Calculated properties

DD-PBE0 on HSE06 geometries predicts that the $\mathrm{Ca_{Ga}}$–$\mathrm{V_{O}}$ center in β-gallium sesquioxide (charge +2, spin 1/2, on the Ga site with 4 O at a mean 1.84 Å and the O site with 3 Ga at a mean 1.91 Å, about C1 symmetry, nucleus: Ca with 5 O at 2.10 to 2.71 Å, part of the defect, 2.34 Å from the atom with the most spin) (remark: the isotropic part lacks core polarization) has an isotropic ⁴³Ca hyperfine coupling a of 3.12 MHz and an anisotropic ⁴³Ca hyperfine constant b (A∥ = a + 2b) of -0.15 MHz.

PBEsol on HSE06 geometries gives the $\mathrm{Ca_{Ga}}$–$\mathrm{Sn_{Ga}}$ center in hexagonal gallium mononitride (charge +1, spin 1/2, about C1 symmetry, nucleus: Ca with 5 N at 2.19 to 2.96 Å, part of the defect, 2.24 Å from the atom with the most spin) (remark: the isotropic part lacks core polarization) an isotropic ⁴³Ca hyperfine coupling a of 3.39 MHz and an anisotropic ⁴³Ca hyperfine constant b (A∥ = a + 2b) of -5.30 MHz.

PBEsol on HSE06 geometries gives the $\mathrm{Ca_{Al}}$–$\mathrm{Mg_{Al}}$ center in wurtzite aluminium nitride (No. 186) (charge -1, spin 1/2, about Cs symmetry, nucleus: Ca with 5 N at 2.18 to 2.89 Å, part of the defect, 2.19 Å from the atom with the most spin) (remark: the isotropic part lacks core polarization) an isotropic ⁴³Ca hyperfine coupling a of 0.48 MHz and an anisotropic ⁴³Ca hyperfine constant b (A∥ = a + 2b) of -8.52 MHz.

r2SCAN on HSE06 geometries predicts that the $\mathrm{Ca_{Al}}$–$\mathrm{Cl_{O}}$ center in α-aluminum(III) oxide (No. 167) (charge +2, spin 1, about C1 symmetry, nucleus: Ca with 7 O at 2.09 to 2.84 Å and 1 Cl at 2.50 Å, part of the defect, 4.04 Å from the atom with the most spin) (remark: the isotropic part lacks core polarization) has an isotropic ⁴³Ca hyperfine coupling a of -11.1 MHz and an anisotropic ⁴³Ca hyperfine constant b (A∥ = a + 2b) of -1.84 MHz.

DD-PBE0 on HSE06 geometries predicts that $\mathrm{Ca_{i}}$ in diamond cubic elemental silicon (charge 0, spin 1, about C3v symmetry, nucleus: Ca with 10 Si at 2.56 to 2.82 Å, part of the defect and with the most spin) (remark: probably depends on the cell's size; the isotropic part lacks core polarization) has an isotropic ⁴³Ca hyperfine coupling a of -0.15 MHz and an anisotropic ⁴³Ca hyperfine constant b (A∥ = a + 2b) of 0.17 MHz.

PBEsol on HSE06 geometries gives the $\mathrm{Ca_{Y}}$–$\mathrm{V_{O}}$ center in cubic yttrium sesquioxide (charge 0, spin 1/2, on the Y site with 6 O at a mean 2.28 Å, about C1 symmetry, nucleus: Ca with 5 O at 2.27 to 2.36 Å, part of the defect, 4.22 Å from the atom with the most spin) (remark: the isotropic part lacks core polarization) an isotropic ⁴³Ca hyperfine coupling a of -22.2 MHz and an anisotropic ⁴³Ca hyperfine constant b (A∥ = a + 2b) of -2.24 MHz.